Simulation summary

PBEsol+U run on Cu2HgSiSSe3 [Cm] finished: volume = 21 Å³/atom